DFT results

SnBiSbTe4, isolated sheet; LDA; conduction band minimum below the vacuum level 4.45 eV
WMoS4, isolated sheet, +0.75% biaxial strain in its plane; PBEsol+SOC; conduction band minimum below the vacuum level 4.13 eV
In2SeS, isolated sheet; PBEsol (remark: doubtful); conduction band minimum below the vacuum level 4.33 eV
Hf3SSe3Te2, isolated sheet; LDA; conduction band minimum below the vacuum level 5.06 eV
Pt4S4Te3Se, isolated sheet; r2SCAN+rVV10 (remark: doubtful); conduction band minimum below the vacuum level 3.91 eV
Bi3In2GaSe6Te3, isolated sheet; r2SCAN+D3(BJ) (remark: doubtful); conduction band minimum below the vacuum level 4.20 eV
BGeTe, sheet; MS2; conduction band minimum below the vacuum level 3.52 eV
ZrSn2PtSe8, isolated sheet, +1.5% biaxial strain in its plane; PBEsol; conduction band minimum below the vacuum level 5.56 eV
MgCdCl4, isolated sheet; PBE+D3; conduction band minimum below the vacuum level 3.54 eV
TiSnS4, isolated sheet, on the lattice of TiSnSe4; HSE06; conduction band minimum below the vacuum level 6.12 eV
SnGeBi4Te8, isolated sheet, +3% uniaxial strain in its plane, at right angles to a shortest lattice vector, other dimensions held; HSE06@PBE; conduction band minimum below the vacuum level 4.41 eV
SnMgO2, isolated sheet, -1% biaxial strain in its plane; LDA (remark: doubtful: it relaxed to a cell whose proportions differ from the given one's by over 8%); conduction band minimum below the vacuum level 3.23 eV